Within rev-vdW-DF2//r2SCAN+rVV10, the reaction Zr* + F* + CH3COOH(g) → Zr(CH3COO)* + HF(g) at a top Zr atom (originally bonded to 6 F; already out on the surface, 6.4 Å from its lattice site) on F-covered monoclinic ZrO2(-111), 18.0 F atoms/nm² (reconstructed surface, 1.33 nm² cell) (remark: not checked against measurements; the surface has many rebuilt forms, and lower ones may exist; the surface is metastable, as it has a lower form) is found to have an energy change on ligand uptake of -0.38 eV.